Simulation summary

formula	system	theory	remark	binding energy of occupied level 5, counted from the highest, with levels of like energy grouped [eV]
gaseous GeHCl	name: chlorogermylene	G0W0@ωB97X-D3(BJ)//ωB97X-D3(BJ)	not checked against measurements	24.9